Formula, Case, Method, Remark, Quadrupole coupling C_Q of ⁶⁷Zn [MHz]
InGaZnO4 in the amorphous phase, "Zn atom (bonded to 6 O; to 4 O without the defect; 3.64 Å from the defect) at interstitial H (charge -1; as H on metal; nearest metals In at 1.8 Å, In at 1.9 Å, Ga at 3.1 Å, Ga at 3.2 Å and Zn at 3.4 Å)", LAK on r2SCAN geometries, such values missed their lab check; a learned potential made the glass; usually not the lowest form at this charge; includes a lasting rearrangement of the glass, -12.4